First-principles data

At the r2SCAN level, trichromium silicide (Cr3Si) in Pm-3n, cubic shows a unit cell dimension a of 4.472 Å. Experimentally, it has a = 4.56 Å (cubic).
According to r2SCAN, a neutral nickel vacancy in V-Ni compound V7Ni in Im-3m, cubic (supercell of 32 atoms) has a DOS within ~0.4 eV of EF of 1.230 states/eV per atom.
According to rev-vdW-DF2, a (001) surface slab of Zr-Pd-In compound ZrPdIn2 (≈10-Å-thick layer, indices in the ordered crystal's lattice basis) has a DOS within ~0.2 eV of EF of 0.645 states/eV per atom.
According to r2SCAN, a neutral N vacancy (site 2 of 3) in Ga2Al4N3P3 in Cm (24-atom cell) has an average outward relaxation of the first-neighbor shell around the defect of -0.005 Å and a largest host-atom relaxation distance of 0.109 Å.
According to r2SCAN, a gallium-for-cadmium substitution (next to 4 S) in Cd2ZnS2Te in P3m1, trigonal (site fraction 1/8) has a unit cell dimension a of 4.189 Å, a length of lattice vector c of 10.37 Å, an average bond length at the dopant site (4 nearest neighbors) of 2.363 Å and a ΔV/V (per-atom volumes) of -0.508 %.
According to r2SCAN, Yb6O6SeS2 in P-31m, trigonal has a CBM effective mass of 0.52 m0.
At the HSE06 level, a rhodium-for-copper substitution in calcium copper oxide (CaCu2O3) in Pmmn, orthorhombic (12.5% Rh doping) (remark: doubtful: it relaxed to a cell whose proportions differ from the given one's by over 8%) shows a DOS within ~0.4 eV of EF of 0.119 states/eV per atom.
At the PBEsol level, the (111) face of Cr-Co compound CrCo3 in Pm-3m, cubic (t_film = 6.0 Å) (remark: doubtful) shows a total magnetic moment per atom of 0.33 μB/atom.